Computed values

At the r²SCAN level, a B interstitial defect in RhAl (rhodium aluminide) in Pm-3m (energetically preferred site, B with 2 Rh and 4 Al neighbors) shows a closest B-Rh contact of 1.85 Å, a closest B-Al contact of 2.20 Å and a d(B–nearest ideal Rh site) of 1.49 Å. At the r²SCAN level, the B-decorated Σ3(111)/[1-10] coherent twin GB in fcc-Rh (interstitial, 3.2 solute atoms/nm²) (remark: the solute's site lies off the boundary plane) shows a smallest distance between an boron atom and any rhodium atom of 2.02 Å, a Q_Bader of solute B of 0.31 e and a grain boundary expansion relative to the clean boundary, measured along the boundary normal of 0.17 Å. According to r²SCAN, B trapped at a vacancy of Si in RhSi in Pnma (B next to 6 Rh and 2 Si) has a closest B-Rh contact of 2.31 Å, a closest B-Si contact of 2.61 Å and an off-center displacement of B from the vacancy at the nearest ideal Si site of 0.02 Å.